DFT results

Crystal	Space group	System	Method	Remark	Valence band maximum below the vacuum level [eV]	experiment
PbGeS₃	P2₁/c, no. 14	free-standing 2D crystal, 1 layer	HSE06@PBE	-	6.45	-
Ta₂O₅ (tantalum pentoxide)	Cmmm, no. 65	(010) face, 13.1 Å film	DFT (PBE)	-	5.61	-
ordered PbSe₀.₆Te₀.₄(100) surface	C2/m, no. 12	12.7 Å film	HSE06@PBE	-	5.06	-
SnPb₃O₄	Pm, no. 6	free-standing 2D crystal, 1 layer	rev-vdW-DF2	doubtful	5.15	-
HfY₂SiO₇(010) surface	Cm, no. 8	4.6 Å film	DFT (PBE)	-	4.78	-
ordered Sn₀.₂₅Si₀.₂₅Ge₀.₅(110) surface	I4̄2d, no. 122	4.2 Å film, hydrogen-capped	r2SCAN meta-GGA	-	5.08	-
BeGeAs₂(112̄0) surface	R3m, no. 160	9.7 Å film	DFT (PBE)	-	5.03	-
tetragonal hafnium oxide(100) surface	-	10.8 Å film	rev-vdW-DF2	-	6.05	-
ordered In₀.₅Ga₀.₅Se	-	free-standing 2D crystal	DFT (PBEsol)	doubtful	6.07	-
GaAlIn₄As₆(010) surface	Cm, no. 8	18.9 Å film	DFT (PBE)	-	4.74	-
AlBN₂(112̄0) surface	R3m, no. 160	4.3 Å film	rev-vdW-DF2	-	5.00	-
Pb₅SSe₂Te₂(010) surface	R3m, no. 160	4.4 Å film	DFT-LDA	-	5.05	-
PtSnS₄	C2/m, no. 12	free-standing 2D crystal, 1 layer	DFT-LDA	-	6.24	-
low quartz (silica)	-	(0001) face, 9.1 Å film	HSE06@PBE	-	9.73	SiO2 (amorphous): ionisation energy = 9.4 eV
B4 magnesium oxide(112̄0) surface	-	9.9 Å film	r2SCAN meta-GGA	-	5.92	MgO (Fm-3m): ionisation energy = 9.1 eV (UPS)
ordered GaP₀.₅Sb₀.₅(112̄0) surface	P3m1, no. 156	6.2 Å film	DFT (PBE)	-	5.01	-